Calculated properties

PBEsol run on trirutile-type lithium hexafluorotitanate, at 3 GPa finished: frequency of the lowest Γ-point optical mode (negative values denote imaginary frequencies) = 55.91 1/cm, mean high-frequency relative permittivity = 2.550, zero-frequency electronic refractive index (directional average) = 1.597, double refraction (ne − no) = 0.024
MACE-MPA-0 (machine-learned potential) run on trigonal Ir₃Si₂ (P3̄m1), -2% biaxial strain in the (0001) plane finished: E(ε) − E(0) = 12.23 meV per atom, mean biaxial stress (tension positive) = -6.865 GPa
PBEsol run on tetragonal FeCo₂PtN (P4/mmm), -1% biaxial strain in the (001) plane (remark: doubtful) finished: magneto-crystalline anisotropy energy per atom (positive values indicate an easy axis) = -0.055 meV per atom, Ku = -0.839 MJ/m³
r2SCAN run on orthorhombic TaSi₃C₄ (Amm2) finished: density = 5.713 g/cm³, ⟨dNN⟩ = 1.920 Å, a-axis length = 3.147 Å, cell parameter along the b axis = 6.411 Å, cell length c = 9.026 Å, avg. NN distance at the Ta site (4 neighbors) = 2.050 Å
PET-MAD-S 1.6 (machine-learned potential) run on tetragonal Ba₂SeH₂ (I4/mmm), +0.8% uniaxial strain along [100] finished: volume per atom = 24.3 A^3/atom
rSCAN run on orthorhombic WMoRuNi (Pmm2), +0.8% uniaxial strain along [010] finished: density of states N(E) averaged over approximately EF ± 0.2 eV = 0.935 states/eV per atom, average Fermi velocity = 3.585 10⁵ m/s
LDA run on tetragonal RbKCdO₂ (I4mm), -3% biaxial strain in the (001) plane finished: calculated direct gap Eg,dir = 1.591 eV
HSE06+D3 run on rhombohedral AsN₉ (R3̄) finished: electron effective mass = 4.03 m_e
PBEsol run on RbTaCl6 (C2/m) (remark: doubtful: it relaxed to a cell whose proportions differ from the given one's by over 8%) finished: shear sound speed (polycrystalline) = 1.135 km s⁻¹, elastic Debye temperature θD = 124.1 K
rSCAN run on cubic Ti₂CrRu (Fm3̄m) finished: formation energy = -0.38 eV per atom
HSE06 run on trigonal InAl₃As₂P₂ (P3m1), -1% uniaxial strain along [11-20] finished: electron effective mass = 0.35 m_e
SG4 run on cubic LiTaRuSi (F4̄3m) finished: K0 = 203 GPa